{"formula": "Ru(0001) covered by TaSb₂(10-1)", "xc": "r2SCAN+rVV10", "work of interfacial separation [J/m^2]": 2.47, "shortest nearest-neighbour distance across the interface [Å]": 2.55, "V_CPD [eV]": -0.257}
{"formula": "PtO₂(110) covered by CoSn₂(101)", "xc": "r2SCAN+rVV10", "remark": "this method failed a lab check: work of separation", "work of interfacial separation [J/m^2]": 2.48}
{"formula": "tetragonal ZrO₂(001) covered by BaGeF₆(10-10)", "xc": "r2SCAN+rVV10", "work of interfacial separation [J/m^2]": 0.570, "shortest nearest-neighbour distance across the interface [Å]": 2.35, "potential step due to the interface dipole [eV]": -0.567}
{"formula": "YPd₃(110) covered by FeNi₃(110)", "xc": "r2SCAN+rVV10", "work of interfacial separation [J/m^2]": 3.54, "shortest nearest-neighbour distance across the interface [Å]": 2.40, "V_CPD [eV]": 0.347}
{"formula": "WSe₂(0001) covered by Li₂O(111)", "xc": "r2SCAN+rVV10", "work of interfacial separation [J/m^2]": 0.361, "shortest nearest-neighbour distance across the interface [Å]": 3.12, "potential step due to the interface dipole [eV]": -0.617}
{"formula": "Fm-3m Pd(100) on Pnma SrGd2O4(001)", "xc": "r2SCAN+rVV10", "remark": "this method failed a lab check: work of separation", "work of interfacial separation [J/m^2]": 1.56}
{"formula": "InP(110) covered by NaYS₂(10-14)", "xc": "r2SCAN+rVV10", "work of interfacial separation [J/m^2]": 0.632, "shortest nearest-neighbour distance across the interface [Å]": 2.70, "potential step due to the interface dipole [eV]": -1.06}
{"formula": "P63/mmc Tc(10-11) on Pbca HfO2(010)", "xc": "r2SCAN+rVV10", "remark": "this method failed a lab check: work of separation", "work of interfacial separation [J/m^2]": 2.28}
{"formula": "Ag(111)–tetragonal zirconia-structured HfO₂(001) interface", "xc": "r2SCAN+rVV10", "remark": "this method failed a lab check: a work of adhesion's change between two substrates", "work of separation (WoS) [J/m^2]": 0.630, "work of adhesion (capped at twice the metal surface energy) [J/m^2]": 0.629, "equilibrium contact angle [degrees]": 119}
{"formula": "LaSn₃(111) covered by V₂AlC(0001)", "xc": "r2SCAN+rVV10", "work of interfacial separation [J/m^2]": 3.02, "shortest nearest-neighbour distance across the interface [Å]": 2.64, "V_CPD [eV]": 1.14}
{"formula": "Cu₂ZnSnSe₄(100) covered by PbZrO₃(001)", "xc": "r2SCAN+rVV10", "work of interfacial separation [J/m^2]": 0.528, "shortest nearest-neighbour distance across the interface [Å]": 1.84, "potential step due to the interface dipole [eV]": -0.764}
{"formula": "trigonal SiO₂(01-11) covered by NaHF₂(01-12)", "xc": "r2SCAN+rVV10", "work of interfacial separation [J/m^2]": 0.973, "shortest nearest-neighbour distance across the interface [Å]": 1.04, "potential step due to the interface dipole [eV]": -0.0684}